Task: estimate the r2SCAN meta-GGA result for a Ga atom (bonded to 5 O; 3.49 Å from the defect) at interstitial H (charge -1; as a hydroxyl; nearest metals Zn at 2.2 Å, Zn at 2.3 Å, Ga at 2.4 Å, In at 2.7 Å and In at 3.0 Å) in InGaZnO₄ (amorphous) (remark: not checked against measurements; a learned potential made the glass; it may ionize in a larger cell; metals trap two of the electrons, and in HSE06 such forms are almost never as stable as charge +1; includes a lasting rearrangement of the glass; without the cell's charged background, about 0.2 eV higher per unit of positive charge; with the core hole its sign may differ).
Answer: initial-state Ga 1s core-level binding energy shift relative to the Ga average in the defect-free film -0.08 eV and initial-state Ga 1s core-level binding energy shift relative to the same atom in the defect-free structure -0.12 eV